| Crystal | Space group | System | Theory | Result |
|---|---|---|---|---|
| IGZO | P2/m, no. 10 | Hf at the In position adjacent to a native O interstitial, +2 charge state, spin state 1/2, on the indium site having 6 bonds to oxygen averaging 2.19 Å, symmetry close to Cs, gallium and zinc arranged in rows | hybrid DFT (HSE06) | net spin on all the Ga atoms 0.00 electrons; net spin on all the Hf atoms -0.01 electrons; net spin on all the In atoms 0.01 electrons; net spin on all the O atoms 1.00 electrons; net spin on all the Zn atoms 0.00 electrons |
| wurtzite gallium nitride | P6₃mc, no. 186 | Sn at the Ga position adjacent to a missing Ga atom, spin-1/2 center with charge -1 and roughly C1 symmetry | r2SCAN on HSE06 geometries | net spin on all the Ga atoms -0.02 electrons; net spin on all the N atoms 1.02 electrons; net spin on all the Sn atoms 0.00 electrons |
| monoclinic gallium oxide | - | Ni at the Ga position, q = 0, S = 1/2, 6-fold coordinated Ga site with a mean O–Ga distance of 2.00 Å, approximate C1 symmetry | PBEsol on HSE06 geometries | net spin on all the Ga atoms 0.01 electrons; net spin on all the Ni atoms 0.73 electrons; net spin on all the O atoms 0.25 electrons |